Formula & Symmetry & System & Theory & Remark & Result \\
\hline
CuHfSc₂ & P4/mmm & (110) surface, 4.4 Å thick film & DFT-HSE06 & - & DOS near EF (about ±0.2 eV) 0.857 states/eV per atom \\
Ni3Sn2Sb & Cmcm & (110) surface, 5.9 Å film & DFT-r2SCAN & - & average nearest-neighbor distance 2.517 Å; film thickness t from the outermost nuclear positions 3.817 Å; shortest interatomic distance 2.504 Å \\
Ag2CdSiSe3Te & Cm & Cu substituting for Cd, 1 in 4 & DFT (LDA) & doubtful: it includes the strain energy of another functional's geometry & energy of substitution 0.85 eV \\
Ni₂Si & - & (100) thin film, roughly 8 Å in thickness, outermost Ni sites occupied by Pt & DFT-HSE06 & - & calculated band gap Eg 0.00 eV \\
S₄SnV & P2/c & - & r2SCAN+D3(BJ) & - & DOS near EF (about ±0.4 eV) 0.224 states/eV per atom; spin polarization ratio near the Fermi energy 91.19 %; largest atomic spin magnetic moment 1.072 μB \\
CuPtSn₂Zn₃ & P6₃/mmc & Zn_Sn×, supercell size: 42 atoms & HISS & - & DOS near EF (about ±0.4 eV) 0.203 states/eV per atom \\
In₂Mg & Cm & - & DFT-PBEsol & - & formation energy from the elements -0.05 eV/atom \\
Cs₂I₆Th & Fm3̄m & (111) surface, 13.7 Å thick film & DFT-r2SCAN & - & IP 6.18 eV \\
Ag₃AlGa₂S₆ & P31m & - & optB86b-vdW & - & cell volume per atom 18.7 Å^3/atom \\
Co₂Ti₂Y & I4/mmm & Cu_Co, substituted fraction x = 1/10 & r2SCAN+rVV10 & - & DOS near EF (about ±0.4 eV) 0.744 states/eV per atom \\
Rh₄TiV₃ & I4/mmm & - & MACE-MPA-0 (machine-learned potential) & doubtful: the cell and its end members may not have kept one structure & mixing energy relative to TiRh and VRh in the P4/mmm structure 22.03 meV per atom \\
Ag₃F₇Mn & - & (010) thin film, with a thickness of about 11 Å, orientation given in the ordered crystal's own axes & DFT-HSE06 & - & largest atomic spin magnetic moment 2.698 μB \\
TaWMo2 & Imm2 & - & DFT-HSE06 & - & DOS near EF (about ±0.2 eV) 0.340 states/eV per atom; average band velocity magnitude at EF 8.643 10⁵ m/s \\
Rh2CuSi & P4/mmm & neutral Si-on-Cu antisite, 32-atom cell & DFT-r2SCAN & - & DOS near EF (about ±0.4 eV) 0.312 states/eV per atom \\
MoNTa & P4/nmm & (110) surface, 10.8 Å thick film & SevenNet-l3i5 (machine-learned potential) & - & specific surface energy 2.26 J/m² \\
B2 RuTa & Pm3̄m & - & DFT-r2SCAN & - & calculated band gap Eg 0.00 eV \\
AlInSc & - & (112̄0) thin film, roughly 14 Å in thickness, outermost Al sites occupied by Cd & optB88-vdW & - & DOS near EF (about ±0.2 eV) 0.613 states/eV per atom \\
MoTa₂W & P4/mmm & (110) surface, 6.8 Å thick film & DFT-r2SCAN & - & vacuum work function 4.80 eV \\
AsGaIn₄Sb₄ & I4̄m2 & (100) surface, 6.7 Å thick film & BEEF-vdW & doubtful: it includes the strain energy of another functional's geometry & specific surface energy 0.43 J/m² \\
BaCa₂PSb & P4mm & - & DFT (LDA) & - & cell volume per atom 35.7 Å^3/atom \\
C₅Hf₃NbV & Imm2 & - & DFT-r2SCAN & - & DOS near EF (about ±0.2 eV) 0.291 states/eV per atom \\
Ag₆BiMg & P6̄m2 & Cd_Ag (site 2 of 2), substituted fraction x = 1/18 & DFT-PBEsol & - & DOS near EF (about ±0.4 eV) 0.326 states/eV per atom \\
Pb4SnS4Se & C2 & In substituting for Sn, 1 in 5 & DFT-r2SCAN & - & length of lattice vector a 7.379 Å; b 21.07 Å; c-axis lattice parameter 4.247 Å; average nearest-neighbor distance at the 6-coordinate dopant site 2.715 Å \\
Pb₄SeTe₃ & Pmmm & Bi_Pb (site 2 of 3), substituted fraction x = 1/16 & DFT-r2SCAN & doubtful & energy of substitution 1.09 eV \\